DFT results

* ordered NiSi0.75Ge0.25 [#6], (010) biaxial strain, ε = -1.2%: PBE DOS within ~0.2 eV of EF 0.280 states/eV per atom, ⟨σ∥⟩ (tension positive) -1.733 GPa
* In4S3Te3 [R3m]: PBE+D3(BJ) DOS within ~0.2 eV of EF 0.318 states/eV per atom
* Hf2NbMoN4 [#187], (0001) biaxial strain, ε = +0.5%: PBEsol DOS within ~0.2 eV of EF 0.435 states/eV per atom, E(ε) − E(0) 0.972 meV per atom, ⟨σ∥⟩ (tension positive) 2.960 GPa
* β′-AuZn, applied [001]–[110] shear of +1.5%: AM05 DOS within ~0.2 eV of EF 0.242 states/eV per atom, avg. Fermi velocity vF 15.07 10⁵ m/s